Calculated properties

WNi₆Sn [Pmm2]; DFT (r2SCAN); bulk modulus B: 225 GPa